Simulation summary

rMS-RPBEl gives tetragonal AgScOSe in #129 a theoretical bandgap of 1.3 eV.